Computed values

Task: estimate the rev-vdW-DF2 result for NH2 on Cl-precovered Ir(111) (7.8 Cl/nm²) (1.03 nm² cell) (remark: this method missed its lab check on clean surfaces; the layer rearranges into a higher form than its reference, and a lower one may exist; the search may have missed a lower arrangement of the layer).
Answer: formation energy (against NH3(g) and H2(g)) 0.02 eV and change in adsorption energy from the clean surface (positive if weaker) 0.52 eV

Task: estimate the rev-vdW-DF2 result for CHCHCCHCHCHO_ads on rhodium (100) (remark: this method missed its lab check).
Answer: formation energy (against CH4(g), H2O(g) and H2(g)) 4.91 eV

Q: What does r2SCAN+rVV10//rev-vdW-DF2 give for single N atom adsorbed on Ru(0001) with 1.3 preadsorbed hexafluoroacetylacetonate ligands per nm² (1.59 nm² cell, hfac: hexafluoroacetylacetonate) (remark: the same calculation in rev-vdW-DF2 missed its lab check on clean surfaces)?
A: The formation energy (against NH3(g) and H2(g)) is -0.42 eV.

Q: What does DFT (r2SCAN) give for interstitial H near the interface of HfSiO4 on Si(001) (0.2 Å into the amorphous HfSiO4 from interface 1, the upper (001) face of Si against HfSiO4, bonded to 1 Hf + 1 Si at charge +1, bonded to 1 Si at charge -1, Fermi level at the VBM of Si, against H2 molecules) (remark: one site in one model; its rebonding leaves an atom further out short of a bond; not checked against measurements)?
A: The formation energy (charge 0) is 1.00 eV.

Task: estimate the r2SCAN+rVV10//rev-vdW-DF2 result for CH2CH2I adsorbed on Mo(110) precovered with 1.1 PhMe per nm² (1.75 nm² cell) (remark: the same calculation in rev-vdW-DF2 missed its lab check on clean surfaces; an adsorbed state may be short-lived).
Answer: formation energy (against CH4(g), HI(g) and H2(g)) 0.84 eV